Simulation summary

At the PBEsol ΔSCF on HSE06 geometries level, an Al atom (bonded to 4 O at 1.73 to 1.86 Å; 1.9 Å from the defect's centre; 0.2 Å into the amorphous InGa3Zn2O8 from the interface) at N on O's site with added H (charge +4; spin moment 2 μB; 0.4 Å into the amorphous InGa3Zn2O8 from the interface) in a stack of amorphous Al2O3 on amorphous InGa3Zn2O8 (remark: atoms' shifts narrowly missed their lab check; one small model of the interface; the mean of any spin-split line; includes a wider rearrangement of the stack; an unsure alignment; the frozen core made Al's shifts 12% off in test molecules; includes this model's interface dipole) shows an aluminum 2p binding energy minus its average over the interior of the amorphous Al2O3 lacking the defect of 0.19 eV. According to r²SCAN ΔSCF on HSE06 geometries, an Al atom (bonded to 5 O at 1.71 to 2.10 Å; 3.3 Å from the defect's centre; 0.9 Å into the amorphous Al2O3 from the interface) at an O vacancy with added F (charge +1; 0.1 Å into the amorphous Al2O3 from the interface) in a stack of a-HfO2-coated a-Al2O3 (remark: atoms' shifts narrowly missed their lab check; one small model of the interface; includes a wider rearrangement of the stack; atoms move off their sites; the frozen core made Al's shifts 12% off in test molecules) has an aluminum 2p binding energy minus its average over the interior of the amorphous Al2O3 lacking the defect of -0.39 eV. According to r²SCAN ΔSCF on HSE06 geometries, an Al atom (bonded to 4 O at 1.71 to 1.72 Å; 2.2 Å from the defect's centre; 1.5 Å into the amorphous Al2O3 from the interface) at an O vacancy (charge +2; 2.0 Å into the amorphous Al2O3 from the interface) in a stack of a-ZrO2-coated a-Al2O3 (remark: atoms' shifts narrowly missed their lab check; one small model of the interface; includes a wider rearrangement of the stack; the frozen core made Al's shifts 12% off in test molecules) has a XPS binding-energy shift of Al 2p from the same atom's defect-free value of 0.21 eV. At the r²SCAN ΔSCF level, Al on Ga's site next to interstitial Li in beta-Ga2O3 (space group C2/m) (charge +1, on the Ga site with 6 O at 1.94 to 2.07 Å, atom: Al with 6 O at 1.87 to 1.99 Å, part of the defect) (remark: such values missed their lab check, which had only other elements) shows an Al 2p BE shift referenced to the aluminum-on-gallium defect with charge 0 of 0.40 eV, an initial-state Al 2p binding-energy shift with respect to the Al_Ga defect with charge 0 of 0.40 eV and a final-state screening term in ΔEB(Al 2p) relative to Al_Ga(q = 0) of 0.00 eV. According to r²SCAN ΔSCF, a S_O-Al_Hf pair in monoclinic HfO2 (charge -1, on the O site with 4 Hf at 2.14 to 2.25 Å, atom: Al with 4 O at 1.80 to 1.99 Å and 1 S at 2.24 Å, part of the defect) (remark: such values missed their lab check, which had only other elements) has an Al 2p BE shift referenced to the aluminum-on-hafnium defect with charge -1 of -0.76 eV, an initial-state Al 2p binding-energy shift with respect to the Al_Hf defect with charge -1 of -0.64 eV and a final-state screening term in ΔEB(Al 2p) relative to Al_Hf(q = -1) of -0.12 eV. According to r²SCAN ΔSCF on HSE06 geometries, an Al atom (bonded to 1 Ga at 2.39 Å and 3 As at 2.46 to 2.47 Å; bonded to the added Ga; 3.5 Å into the Al0.25Ga0.75As from the interface) at Ga on As's site (charge -2; 5.0 Å into the Al0.25Ga0.75As from the interface) in a stack of Al0.25Ga0.75As/GaAs(001) with the Al0.25Ga0.75As coherently strained to the substrate (remark: atoms' shifts narrowly missed their lab check; one small model of the interface; the alloy is an ordered stand-in; the frozen core made Al's shifts 12% off in test molecules) has a XPS binding-energy shift of Al 2p from the same atom's defect-free value of -1.33 eV. At the PBEsol ΔSCF on r²SCAN geometries level, K_Al in 2H-AlN (charge -2, atom: Al with 5 N at 1.92 to 2.19 Å, 4.6 Å from the defect) (remark: such values missed their lab check, which had only other elements) shows an Al 2p core-level shift (CLS) referenced to the ideal bulk crystal of -0.61 eV. According to HSE06 ΔSCF, an Al atom (bonded to 1 F at 1.77 Å, 4 O at 1.94 to 2.29 Å and 1 As at 2.58 Å; bonded to the added F; 1.3 Å into the amorphous Al2O3 from the interface) at an As dangling bond (backed by one Al, one Ga and one In) with added F (charge -2; 0.1 Å into the In0.5Ga0.5As from the interface) in a stack of Al2O3 on As-terminated In0.5Ga0.5As(001) (remark: atoms' shifts narrowly missed their lab check; one small model of the interface; the alloy is an ordered stand-in; the passivant doesn't stay bonded at the defect; the defect has rebonded away from its first site; the frozen core made Al's shifts 12% off in test molecules) has an aluminum 2p binding energy minus its average over the interior of the amorphous Al2O3 lacking the defect of -0.97 eV. According to PBEsol ΔSCF on HSE06 geometries, an Al atom (bonded to 1 H at 1.65 Å and 3 O at 1.71 to 1.74 Å; bonded to the added H; 2.3 Å into the amorphous Al2O3 from the interface) at an O vacancy with added 2 H (charge +2; 3.0 Å into the amorphous Al2O3 from the interface) in a stack of a-Al2O3-coated a-SiO2 (remark: atoms' shifts narrowly missed their lab check; one small model of the interface; the frozen core made Al's shifts 12% off in test molecules) has a XPS binding-energy shift of Al 2p from the same atom's defect-free value of 1.10 eV, an Al 2p binding-energy shift excluding final-state screening, vs. the same atom with no defect of 1.30 eV and a core-hole screening contribution to the Al 2p shift with respect to the same atom in the absence of the defect of -0.20 eV. At the r²SCAN ΔSCF level, a Cu_i-Ca_Al pair in α-Al2O3 (charge 0, atom: Al with 6 O at 1.80 to 2.14 Å and 1 Cu at 2.17 Å, 2.2 Å from the defect) (remark: such values missed their lab check, which had only other elements) shows an Al 2p core-level shift (CLS) referenced to the ideal bulk crystal of -0.25 eV, an Al 2p initial-state CLS vs. defect-free bulk of -0.02 eV and a core-hole screening component of the aluminum 2p XPS chemical shift vs. the defect-free crystal of -0.23 eV. At the r²SCAN ΔSCF on HSE06 geometries level, an Al atom (bonded to 5 O at 1.75 to 2.06 Å; 2.1 Å from the defect's centre; 5.1 Å into the amorphous Al2O3 from the interface) at an O vacancy (charge +2; 4.3 Å into the amorphous Al2O3 from the interface) in a stack of amorphous Al2O3 on amorphous InGaZnO4 (remark: atoms' shifts narrowly missed their lab check; one small model of the interface; includes a wider rearrangement of the stack; the frozen core made Al's shifts 12% off in test molecules) shows an aluminum 2p binding energy minus its average over the interior of the amorphous Al2O3 lacking the defect of 0.56 eV. At the HSE06 ΔSCF level, an Al atom (bonded to 4 N at 1.87 to 1.93 Å; 2.0 Å from the defect's centre; 3.1 Å into the Al0.25Ga0.75N from the interface at the N face (000-1) of Al0.25Ga0.75N) at interstitial H (charge +1; 5.1 Å into the Al0.25Ga0.75N from the interface at the N face (000-1) of Al0.25Ga0.75N) in a stack of polar-oriented Al0.25Ga0.75N with Si3N4 overlayers (remark: atoms' shifts narrowly missed their lab check; one small model of the interface; the frozen core made Al's shifts 12% off in test molecules) shows a XPS binding-energy shift of Al 2p from the same atom's defect-free value of 0.44 eV. At the PBEsol ΔSCF on HSE06 geometries level, an Al atom (bonded to 4 O at 1.73 to 1.85 Å; 2.1 Å from the defect's centre; 5.1 Å into the amorphous Al2O3 from the interface) at an O vacancy (charge +2; 5.2 Å into the amorphous Al2O3 from the interface) in a stack of a-Al2O3-coated a-In3GaZn2O8 (remark: atoms' shifts narrowly missed their lab check; one small model of the interface; includes a wider rearrangement of the stack; the frozen core made Al's shifts 12% off in test molecules; not converged with the cell's size) shows a XPS binding-energy shift of Al 2p from the same atom's defect-free value of 0.78 eV and an Al 2p binding-energy shift excluding final-state screening, vs. the same atom with no defect of 0.73 eV. According to r²SCAN ΔSCF, a La_Hf-Al_Zr pair in ZrHfO4 (space group Pc, monoclinic) (polar orthorhombic phase, Hf and Zr in alternate (001) planes, charge -2, atom: Al with 5 O at 1.81 to 2.01 Å, part of the defect) (remark: such values missed their lab check, which had only other elements) has an Al 2p BE shift referenced to the aluminum-on-hafnium defect with charge -1 of -0.24 eV, an initial-state Al 2p binding-energy shift with respect to the Al_Hf defect with charge -1 of -0.26 eV and a final-state screening term in ΔEB(Al 2p) relative to Al_Hf(q = -1) of 0.02 eV. According to HSE06 ΔSCF on HSE06+D3(BJ) geometries, an Al atom (bonded to 4 O at 1.71 to 1.86 Å; 1.7 Å from the defect's centre; 1.9 Å into the amorphous Al2O3 from the interface) at an O dangling bond (backed by two Al) (charge -1; 1.6 Å into the amorphous Al2O3 from the interface) in a stack of amorphous Al2O3/monolayer MoS2 stack (remark: atoms' shifts narrowly missed their lab check; one small model of the interface; the frozen core made Al's shifts 12% off in test molecules) has an aluminum 2p binding energy minus its average over the interior of the amorphous Al2O3 lacking the defect of -1.66 eV. According to HSE06 ΔSCF on r²SCAN geometries, an Al_Zr-Al_Zr pair in m-ZrO2 (charge -2, atom: Al with 5 O at 1.85 to 2.00 Å, part of the defect) (remark: such values missed their lab check, which had only other elements) has an Al 2p BE shift referenced to the aluminum-on-zirconium defect with charge -1 of -0.26 eV. According to LAK ΔSCF on r²SCAN geometries, an Al atom (bonded to 1 H at 1.78 Å, 1 O at 1.97 Å and 4 Ti at 2.74 to 2.88 Å; bonded to the added H; in the electrode's outer plane) at interstitial H (0.9 Å outside the electrode's outer plane) in a stack of Ti3AlC(001)/a-HfO2/Ti3AlC(001) stack (remark: atoms' shifts narrowly missed their lab check; one small model of the interface; the stack's own moments are left out; the frozen core made Al's shifts 12% off in test molecules) has an Al 2p BE shift vs. the mean BE inside the defect-free electrode of 0.64 eV. At the r²SCAN ΔSCF on HSE06 geometries level, an Al atom (bonded to 5 O at 1.79 to 1.90 Å; 2.3 Å from the defect's centre; 0.8 Å into the amorphous Al2O3 from the interface) at an O vacancy (charge -1; spin moment 1 μB; at the interface) in a stack of Hf0.5Zr0.5O2 (orthorhombic, (100) orientation) on Al2O3 (amorphous) (remark: atoms' shifts narrowly missed their lab check; one small model of the interface; the alloy is an ordered stand-in; the mean of any spin-split line; the frozen core made Al's shifts 12% off in test molecules) shows an aluminum 2p binding energy minus its average over the interior of the amorphous Al2O3 lacking the defect of -0.86 eV. At the HSE06 ΔSCF on HSE06+D3(BJ) geometries level, an Al atom (bonded to 4 O at 1.68 to 1.84 Å; 1.7 Å from the defect's centre; 2.4 Å into the amorphous Al2O3 from the interface) at an O dangling bond (backed by two Al) (charge -1; 1.5 Å into the amorphous Al2O3 from the interface) in a stack of amorphous Al2O3/monolayer WSe2 stack (remark: atoms' shifts narrowly missed their lab check; one small model of the interface; the frozen core made Al's shifts 12% off in test molecules) shows an aluminum 2p binding energy minus its average over the interior of the amorphous Al2O3 lacking the defect of -0.81 eV. At the PBEsol ΔSCF on r²SCAN geometries level, an Al atom (bonded to 5 O at 1.82 to 2.11 Å and 1 N at 2.00 Å; bonded to the added O; 2.0 Å into the amorphous Al2O3 from the electrode's outer plane) at interstitial O (1.9 Å into the amorphous Al2O3 from the electrode's outer plane) in a stack of TiN(001)/a-Al2O3/TiN(001) stack (remark: atoms' shifts narrowly missed their lab check; one small model of the interface; the stack has a lower, rebuilt form; includes a wider rearrangement of the stack; the frozen core made Al's shifts 12% off in test molecules) shows a XPS binding-energy shift of Al 2p from the same atom's defect-free value of -0.48 eV, an Al 2p binding-energy shift excluding final-state screening, vs. the same atom with no defect of -0.53 eV and a core-hole screening contribution to the Al 2p shift with respect to the same atom in the absence of the defect of 0.05 eV. According to HSE06 ΔSCF on r²SCAN geometries, N on O's site next to a vacancy of O in rhombohedral LaAlO3 (space group R-3c) (charge +1, atom: Al with 4 O at 1.79 to 1.91 Å and 1 N at 1.86 Å, 1.9 Å from the defect) (remark: such values missed their lab check, which had only other elements) has an Al 2p core-level shift (CLS) referenced to the ideal bulk crystal of -0.38 eV. At the HSE06 ΔSCF on r²SCAN geometries level, a S_C-Al_C pair in diamond (C) (charge +1, atom: Al with 6 C at 1.73 to 2.16 Å and 1 S at 2.06 Å, part of the defect) (remark: such values missed their lab check, which had only other elements; one k-point can split like atoms by about 0.3 eV) shows an Al 2p BE shift referenced to the aluminum-on-carbon defect with charge -1 of 3.36 eV. According to PBEsol ΔSCF on HSE06 geometries, an Al atom (bonded to 4 O at 1.66 to 1.92 Å; 2.3 Å from the defect's centre; 4.2 Å into the amorphous Al2O3 from the interface at the N face (000-1) of GaN) at interstitial H (charge +1; 2.1 Å into the amorphous Al2O3 from the interface at the N face (000-1) of GaN) in a stack of Al2O3/GaN(0001) interface (remark: atoms' shifts narrowly missed their lab check; one small model of the interface; the glass has partly ordered; includes a wider rearrangement of the stack; the frozen core made Al's shifts 12% off in test molecules) has an aluminum 2p binding energy minus its average over the interior of the amorphous Al2O3 lacking the defect of 0.27 eV, an initial-state component of the Al 2p binding-energy shift, referenced to the average peak position inside the pristine a-Al2O3 of 0.22 eV and an Al 2p CLS, screening part (ref. mean line inside defect-free a-Al2O3) of 0.05 eV. At the PBEsol ΔSCF on r²SCAN geometries level, an Al atom (bonded to 3 O at 1.73 to 1.78 Å and 1 N at 1.84 Å; bonded to the added N; 3.0 Å into the amorphous Al2O3 from the electrode's outer plane) at N on O's site (1.2 Å outside the electrode's outer plane) in a stack of W(110)/a-Al2O3/W(110) MIM structure with 6.2 added oxygen atoms per nm² (remark: atoms' shifts narrowly missed their lab check; one small model of the interface; the stack has a lower, rebuilt form; the shift's zero is unsure by a few tenths of an eV; the frozen core made Al's shifts 12% off in test molecules) shows an Al 2p core-level shift (CLS) referenced to the average binding energy 3 to 5.5 Å from the metal in amorphous Al2O3 with the defect absent of -1.07 eV, an initial-state Al 2p binding-energy shift with respect to the mean peak position 3–5.5 Å from the metal in amorphous Al2O3 without the defect of -0.90 eV and a total minus initial-state Al 2p binding-energy shift, both referenced to the average 3–5.5 Å from the metal in amorphous Al2O3 without the defect of -0.17 eV.